Within r²SCAN ΔSCF, the metal atom (of those within 4 Å) whose 1s level changes most at interstitial H (charge +1) in amorphous indium zinc oxide with an atomic In:Zn ratio of 2:1 (remark: not checked against measurements; a learned potential made the glass; some sites aren't minima in HSE06; some sites include a lasting rearrangement of the glass) is found to have a Zn 2p ΔBE spread (1σ over the 14 selected sites that are Zn) of 0.22 eV.

The nearest metal to an H on metal at an O vacancy holding one H (charge +1) in amorphous indium zinc oxide with an atomic In:Zn ratio of 1:1 was studied in HSE06 ΔSCF on r²SCAN geometries (remark: not checked against measurements; a learned potential made the glass; some sites aren't minima in HSE06; some sites include a lasting rearrangement of the glass), where its Zn 2p ΔBE spread (1σ over the 14 selected sites that are Zn) equals 0.23 eV.